## Co11Rh (space group Pmm2, orthorhombic), biaxially strained by +1.5% in the (100) plane
GGA-PBEsol results
net spin moment: 1.52 μB/atom

## Fe2Mn2N (space group Cmmm, orthorhombic)
GGA-PBEsol results
remark: doubtful
net spin moment: 1.13 μB/atom

## L12 PtNi3 (space group Pm-3m)
PW91 results
net spin moment: 0.56 μB/atom
experiment: saturation moment per atom = 0.38 μB (Cu3Au type (L1_2), ordered, annealed, ordered; extrapolated to 0 K)

## Ni
GGA-PBEsol results
net spin moment: 0.63 μB/atom
experiment: saturation moment per atom = 0.616 μB (fcc, ground state, T = 0)

## Sn2VS6 (space group P-3m1, trigonal), +3% axial strain along [0001] at fixed cross-section
LDA results
net spin moment: 0.11 μB/atom

## half-Heusler SnPtMn
GGA-PBE results
net spin moment: 1.25 μB/atom
experiment: saturation moment per atom = 1.17 μB (C1b)

## CoFe2O4 (space group Fd-3m), -1% biaxial strain in the (001) plane
PBE+U results
net spin moment: 1.86 μB/atom
experiment: unstrained CoFe2O4 (spinel, Fd-3m): saturation moment per atom = 0.529 μB

## SnCoAg2O4 (space group C2/m, monoclinic), FM ordering
LDA results
net spin moment: 0.39 μB/atom